DFT results

- monoclinic Y5Ag2 [C2/c]: r²SCAN first-neighbor distance r(Y–Ag) 2.88 Å
- monoclinic Sc6ZnP2Se3 [C2/m]: r²SCAN first-neighbor distance r(Sc–P) 2.61 Å, first-neighbor distance r(Sc–Zn) 2.68 Å, first-neighbor distance r(Sc–Se) 2.71 Å